## Nb5Rh4Pt (P4/mmm)
r2SCAN meta-GGA results
resistivity times mean free path along worst axis: 8.63 ×10⁻¹⁶ Ω m²

## MgNi2Ga5 (Immm)
r2SCAN meta-GGA results
resistivity times mean free path along worst axis: 13.9 ×10⁻¹⁶ Ω m²

## Mg7Al13 (P-3m1)
r2SCAN meta-GGA results
resistivity times mean free path along worst axis: 17.5 ×10⁻¹⁶ Ω m²

## Y2ScIr2 (C2/m)
r2SCAN meta-GGA results
resistivity times mean free path along worst axis: 51.8 ×10⁻¹⁶ Ω m²

## Y6As5Te (C2/m)
r2SCAN+rVV10 results
resistivity times mean free path along worst axis: 39.1 ×10⁻¹⁶ Ω m²

## Tl5AsSe (P2_1/m)
r2SCAN+rVV10 results
resistivity times mean free path along worst axis: 90.4 ×10⁻¹⁶ Ω m²

## SrAg3Ga9 (C2/m)
r2SCAN meta-GGA results
resistivity times mean free path along worst axis: 19.7 ×10⁻¹⁶ Ω m²

## Mn2PdN (Pmmn)
r2SCAN meta-GGA results
resistivity times mean free path along worst axis: 29.9 ×10⁻¹⁶ Ω m²

## Ti4MoCu (P4/mmm)
r2SCAN meta-GGA results
resistivity times mean free path along worst axis: 17.6 ×10⁻¹⁶ Ω m²
spin polarisation of current: -1 %

## LaPdGe3 (I4mm)
r2SCAN meta-GGA results
resistivity times mean free path along worst axis: 44.2 ×10⁻¹⁶ Ω m²

## YNi2Tl (Pmma)
r2SCAN meta-GGA results
resistivity times mean free path along worst axis: 17.4 ×10⁻¹⁶ Ω m²

## Au2BiSb2 (R-3m)
r2SCAN+rVV10 results
resistivity times mean free path along worst axis: 14.9 ×10⁻¹⁶ Ω m²

## Ba8PtGa2 (C2/m)
r2SCAN+rVV10 results
resistivity times mean free path along worst axis: 147 ×10⁻¹⁶ Ω m²
spin polarisation of current: 5 %

## La2PtTe (P6_3/mmc)
r2SCAN+rVV10 results
resistivity times mean free path along worst axis: 123 ×10⁻¹⁶ Ω m²

## DyPtGe (Pnma)
r2SCAN meta-GGA results
resistivity times mean free path along worst axis: 25.9 ×10⁻¹⁶ Ω m²

## SrMnC (P4/nmm)
r2SCAN+rVV10 results
resistivity times mean free path along worst axis: 609 ×10⁻¹⁶ Ω m²

## Ta4Ni4Ir5 (I4/m)
r2SCAN meta-GGA results
resistivity times mean free path along worst axis: 32.9 ×10⁻¹⁶ Ω m²
spin polarisation of current: -8 %

## LaMg2Ni2 (C2/m)
r2SCAN meta-GGA results
resistivity times mean free path along worst axis: 18.6 ×10⁻¹⁶ Ω m²

## Y2ScAg (Imm2)
r2SCAN meta-GGA results
resistivity times mean free path along worst axis: 21.8 ×10⁻¹⁶ Ω m²

## Pd2ZnAl4 (P4/mmm)
r2SCAN meta-GGA results
resistivity times mean free path along worst axis: 14.3 ×10⁻¹⁶ Ω m²

## Hf4PtGe (P4/mcc)
r2SCAN meta-GGA results
resistivity times mean free path along worst axis: 28.3 ×10⁻¹⁶ Ω m²

## TiVCu4Al2 (P4/mmm)
r2SCAN meta-GGA results
resistivity times mean free path along worst axis: 24.2 ×10⁻¹⁶ Ω m²

## Sr2Pd3PtZn4 (P-4m2)
r2SCAN meta-GGA results
resistivity times mean free path along worst axis: 60.6 ×10⁻¹⁶ Ω m²

## Sc6GeS4 (Cmcm)
r2SCAN meta-GGA results
resistivity times mean free path along worst axis: 43.5 ×10⁻¹⁶ Ω m²